Crystal, Space group, Theory, Surface energy per unit area [J/m^2]
Lu2RuAl (100) surface, Fm-3m, r²SCAN, 1.47